Calculated properties

bare GaAs(110) surface, reaction PH3(g) → PH2* + H* (dissociative adsorption; PH2 goes to the Al atom and H to the As atom) at two bonded surface atoms (bare Al and bare As), surface supercell of 1.35 nm² | r2SCAN+rVV10 (remark: not checked against measurements) | adsorption energy before reaction (negative if bound) -1.00 eV | reaction energy (from the separated reactants to the product) -0.73 eV
Fe5/MoS2 monolayer, freestanding, with 1 in 16 top S atoms vacant | r2SCAN+rVV10 (remark: this method missed its lab check; reactions weren't searched for, so a lower one may exist) | energy of a form that breaks surface bonds, relative to the lowest intact form 0.03 eV